Simulation summary

| Formula | Symmetry | System | Theory | Result |
|---|---|---|---|---|
| ordered Mg0.25Zn0.75O | No. 38 | biaxially strained by -3.6% in the (010) plane | PBEsol | distance from magnesium to the furthest atom in its first coordination sphere 1.972 Å; ε⊥ (normal to the (010) plane) 3.972 % |
| γ-MgH2 | - | biaxially strained by +2% in the (001) plane | PBE | distance from magnesium to the furthest atom in its first coordination sphere 2.034 Å; ε⊥ (normal to the (001) plane) -1.066 % |